[DFT-PBE] tungsten cobalt boride (W4Co4B3) (Pm): formation energy = -0.23 eV/atom
[rev-vdW-DF2] cesium gallium bromide (CsGaBr3) (R-3m): formation energy = -1.26 eV/atom
[r2SCAN+rVV10] gold aluminum sulfide (AuAlS2) (R-3m): formation energy = -0.85 eV/atom
[rev-vdW-DF2] ordered CsI0.25Br0.75 (Im-3m): formation energy = -1.79 eV/atom
[r2SCAN+D4] Pt5C2O2Cl10 (P1): formation energy = -0.58 eV/atom
[DFT-r2SCAN] Gd-Co-Ga compound Gd2CoGa3 (P6/mmm): formation energy = -0.56 eV/atom
[DFT-PBE] Ge1 Si1 V1 (Pnma): formation energy = -0.24 eV/atom
[DFT-PBE] lithium vanadium sulfide (Li3VS4) (P-43m): formation energy = -1.14 eV/atom
[DFT-PBE] AuCu3-type PuPt3: formation energy = -0.69 eV/atom [experimental value: formation enthalpy -219 kJ/mol (298 K, Knudsen effusion mass spectrometry)]
[DFT-HSE06] sodium lutetium cadmium telluride (NaLuCdTe3) (R3m): formation energy = -1.15 eV/atom
[DFT-PBE] B2 Be1 Na2 O5 (C2/c): formation energy = -2.37 eV/atom
[r2SCAN+U] neodymium iron aluminum oxide (Nd2FeAlO6) (P21/c): formation energy = -3.22 eV/atom
[DFT-HSE06] lanthanum zinc titanium oxide (La2ZnTiO6) (C2/m): formation energy = -3.10 eV/atom
[DFT-r2SCAN] LiPdGa2 (Fm-3m): formation energy = -0.52 eV/atom
[r2SCAN+U] molybdenum oxide (Mo3O8) (Cmmm): formation energy = -1.89 eV/atom
[DFT-PBE] ordered LiBr0.2Cl0.8 (Cmcm): formation energy = -1.79 eV/atom